Calculated properties

crystal  space group  case  functional  remark  bulk resistivity at room temperature [uOhm cm]
Ru₃PtAl₄  Pmmm  -  r2SCAN  -  9.2
Ca₂AuAg  P4/mmm  -  PBEsol  -  10.6
Ti₃Si  Pmmn  -  PBEsol  -  65.8
TaZr₂W₃C₃  P3m1  -  r2SCAN  -  45.2
Ti₂WPt  Fm3̄m  on the lattice of Ti2WCu  PBEsol  -  11.8
Ti₂RuCu  Fm3̄m  -  PBEsol  -  28.1
RbAg₅  P6/mmm  -  PBEsol  -  8.1
TaAu₃  P6̄m2  -  r2SCAN  -  15.8
BaSrMg  F4̄3m  on the lattice of BaSrIn  r2SCAN  doubtful: two programs disagree under PBEsol  106.5
TaV₂C₂  R3̄m  -  r2SCAN  -  17.3
Ti4RuAlN2  P-6m2  -  PBEsol  -  54.8
HfS  P63/mmc  on the lattice of TiS  r2SCAN  -  26.7
LaIr₂SiAs  I4mm  -  PBEsol  -  25.6
Ca₄CuZn  P4/mmm  -  PBEsol  -  19.7
LaZnGa  Ima2  -  r2SCAN  -  71.4
Zr₂PdIrCu₂In₂  P4̄m2  -  PBEsol  -  69.2